Simulation summary

When trigonal Se (P3221) (-1.5% uniaxial strain along [11-20]) is calculated with r²SCAN+rVV10 (remark: doubtful: it relaxed to a cell whose proportions differ from the given one's by over 8%), the direction-averaged hole mass mh (harmonic mean) is 0.367 m_e, the total energy per atom referenced to zero strain is 0.288 meV/atom and the σ (uniaxial, tension positive) is -0.191 GPa. Experimentally, unstrained Se (trigonal, P3121) has a hole mass of 1.4 m_e (density-of-states).

We ran PBE+D3(BJ) on GeF2 (Pnma, no. 62) (biaxial ε∥ = -1.5%, (001) plane) (remark: doubtful) and found that its direction-averaged hole mass mh (harmonic mean) is 3.570 m_e.

When Sc2Ge2Te5 (P-3m1) is calculated with GLLB-SC, the direction-averaged hole mass mh (harmonic mean) is 0.467 m_e.

We ran mBJ on ScSbO4 (Cmmm, no. 65) ([001]–[010] shear strain: +1.8%) (remark: doubtful: the differences between the cells may be largely numerical noise or rounding) and found that its direction-averaged hole mass mh (harmonic mean) is 2.237 m_e.

We ran GGA-PBE on Sr2AlTaO6 (P4/mmm, no. 123) ([001]–[100] shear strain: +3.6%) (remark: doubtful) and found that its direction-averaged hole mass mh (harmonic mean) is 1.268 m_e.

We ran GGA-PBE on TiSi2C3 (I-4m2, no. 119) and found that its direction-averaged hole mass mh (harmonic mean) is 0.723 m_e, its VRH shear modulus G is 85.74 GPa, its E_VRH is 223.7 GPa, its C11 is 393.7 GPa and its C12 is 45.54 GPa.

We ran GGA-PBE on ordered Sn0.5Si0.5O2 (Cmmm, no. 65) (under an applied pressure of 6 GPa) and found that its direction-averaged hole mass mh (harmonic mean) is 1.372 m_e.

When Ga6Te2Se3S (Cm, no. 8) is calculated with LDA, the direction-averaged hole mass mh (harmonic mean) is 0.266 m_e.

We ran GLLB-SC on WSeTe (P-6m2) (+3% biaxial strain in the (0001) plane, other dimensions held) and found that its direction-averaged hole mass mh (harmonic mean) is 0.559 m_e.

We ran GGA-PBE on ordered Na0.5Li0.5Ta0.5Nb0.5O3 (R3, no. 146) (biaxial ε∥ = +3.6%, (0001) plane) (remark: doubtful) and found that its direction-averaged hole mass mh (harmonic mean) is 2.834 m_e.

We ran PBE+D3(BJ) on Bi2SSeTe (R3m, no. 160) (remark: doubtful: the gap is so narrow that the bands may be inverted) and found that its direction-averaged hole mass mh (harmonic mean) is 0.176 m_e.

When ordered Ga0.75Al0.25N (Amm2, no. 38) (under an applied pressure of 1.5 GPa) is calculated with GGA-PBEsol, the direction-averaged hole mass mh (harmonic mean) is 0.440 m_e.

When CsNiI3 (P63/mmc) is calculated with r²SCAN (remark: doubtful), the direction-averaged hole mass mh (harmonic mean) is 1.906 m_e.

When AlN (Fm-3m, no. 225) (under an applied pressure of 1.5 GPa) is calculated with GGA-PBEsol, the direction-averaged hole mass mh (harmonic mean) is 0.580 m_e.

When Si2CGe (I-42d, no. 122) (biaxial ε∥ = -1%, (001) plane) is calculated with r²SCAN, the direction-averaged hole mass mh (harmonic mean) is 0.847 m_e, the total energy per atom referenced to zero strain is 2.511 meV/atom and the average in-plane stress (tensile positive) is -2.681 GPa.

We ran PBE+U on Pb2ZrTiO6 (Fm-3m) and found that its direction-averaged hole mass mh (harmonic mean) is 0.464 m_e.

We ran GLLB-SC on MgZnSi2N4 (P21) (-4.5% uniaxial strain along [001]) (remark: doubtful) and found that its direction-averaged hole mass mh (harmonic mean) is 1.542 m_e.

We ran LDA on H2SeO4 (P2_12_12_1, no. 19) (-0.5% strain applied along the [010] axis) (remark: doubtful) and found that its direction-averaged hole mass mh (harmonic mean) is 4.445 m_e.

When ordered Sr0.5Ca0.5HfO3 (I-42m, no. 121) (-3.6% biaxial strain in (001), no Poisson relaxation) is calculated with GGA-PBEsol (remark: doubtful), the direction-averaged hole mass mh (harmonic mean) is 0.813 m_e.

We ran mBJ on ZnSnO2 (P2_1/m, no. 11) (remark: doubtful) and found that its direction-averaged hole mass mh (harmonic mean) is 1.496 m_e.

When Sn3GeSe4 (Pm) (+1% biaxial strain in the (001) plane) is calculated with r²SCAN+rVV10, the direction-averaged hole mass mh (harmonic mean) is 0.330 m_e, the total energy per atom referenced to zero strain is 1.165 meV/atom and the average in-plane stress (tensile positive) is 0.762 GPa.

We ran r²SCAN on HgZn5Se6 (Pm, no. 6) (+2% biaxial strain in (001), no Poisson relaxation) and found that its direction-averaged hole mass mh (harmonic mean) is 0.254 m_e, its total energy per atom referenced to zero strain is 8.058 meV/atom and its average in-plane stress (tensile positive) is 2.730 GPa.

When ZnSiO3 (Cm) (+2% biaxial strain in the (001) plane, other dimensions held) is calculated with GGA-PBEsol (remark: doubtful), the direction-averaged hole mass mh (harmonic mean) is 1.445 m_e.

When Pb2SnTiO6 (P4/mmm, no. 123) is calculated with GGA-PBE (remark: doubtful), the direction-averaged hole mass mh (harmonic mean) is 1.566 m_e.

When La5YO9 (Cm, no. 8) (biaxial ε∥ = -1.2%, (010) plane) is calculated with GGA-PBEsol (remark: doubtful), the direction-averaged hole mass mh (harmonic mean) is 2.373 m_e.

When AlGaPAs (Pm) is calculated with GGA-PBEsol (remark: doubtful), the direction-averaged hole mass mh (harmonic mean) is 0.216 m_e.

When ordered W0.25Mo0.75O3 (Pm, no. 6) (biaxial ε∥ = +1%, (001) plane) is calculated with r²SCAN+rVV10, the direction-averaged hole mass mh (harmonic mean) is 1.782 m_e.

When ordered In0.8Al0.2P (R3m, no. 160) is calculated with GGA-PBE, the direction-averaged hole mass mh (harmonic mean) is 0.158 m_e.

When Mg2CdCaSe4 (Cm, no. 8) (biaxial ε∥ = +1%, (001) plane) is calculated with PBE+D3 (remark: doubtful), the direction-averaged hole mass mh (harmonic mean) is 0.784 m_e.

When Ga4Al2PAs5 (Cm, no. 8) (biaxial ε∥ = +3%, (100) plane) is calculated with PW91 (remark: doubtful: the gap is so narrow that the bands may be inverted), the direction-averaged hole mass mh (harmonic mean) is 0.120 m_e.

We ran GGA-PBE on SrMgS2 (R-3m) and found that its direction-averaged hole mass mh (harmonic mean) is 0.477 m_e, its VRH shear modulus G is 33.05 GPa, its E_VRH is 83.57 GPa, its C11 is 98.02 GPa and its C12 is 40.80 GPa.

When ordered InSe0.5S0.5 (P6_3mc, no. 186) is calculated with LAK, the direction-averaged hole mass mh (harmonic mean) is 0.321 m_e.